hybrid DFT (HSE06) predicts that Ga on Ge's site in Ge4Se3S (P-1) (an ordered alloy, on the 2i site with 1 S + 2 Se neighbours at a mean 2.53 Å) has a distance from the Ga atom to its nearest neighbour, S (charge +1) of 2.22 Å, a displacement of the Ga atom from the lattice site (charge +1) of 0.88 Å, a distance from the Ga atom to its nearest neighbour, S (charge 0) of 2.40 Å, a displacement of the Ga atom from the lattice site (charge 0) of 0.12 Å, a distance from the Ga atom to its nearest neighbour, S (charge -1) of 2.60 Å and a displacement of the Ga atom from the lattice site (charge -1) of 0.21 Å.
HSE06 (partly with r2SCAN force constants) + T-matrix and Boltzmann transport gives silicon incorporated on the zinc sublattice in zinc telluride (ZnTe) (charge-neutral defect, Si relaxed from the lattice site to an interstitial-like position next to a vacancy) (remark: the same calculation in r2SCAN missed its lab check) a lattice thermal conductivity at 300 K (1e17 defects/cm³) of 17.9 W/(m K), a lattice thermal conductivity at 300 K (1e18 defects/cm³) of 17.7 W/(m K), a lattice thermal conductivity at 300 K (1e19 defects/cm³) of 16.1 W/(m K), a lattice thermal conductivity at 300 K (1e20 defects/cm³) of 9.78 W/(m K) and a lattice thermal conductivity at 300 K (1e21 defects/cm³) of 3.66 W/(m K).